According to WC, hafnium zirconium niobium nitride (Hf3ZrNb4N8) (P-6m2, #187) has a density of states within about 0.4 eV of the Fermi energy of 0.361 states/eV per atom.
According to GGA-PBEsol, a neutral vacant Ti site (Va_Ti) in ε-Ti2N (24-atom simulation cell) has a density of states within about 0.4 eV of the Fermi energy of 0.610 states/eV per atom.